Calculated properties

With DFT-PBEsol, we obtain for NbTaO$_{5}$ (P2/m) a calculated largest E$_{g}$ near the Fermi energy of 1.807 eV and a calculated energy of the lowest unoccupied state relative to the highest occupied state of 1.807 eV.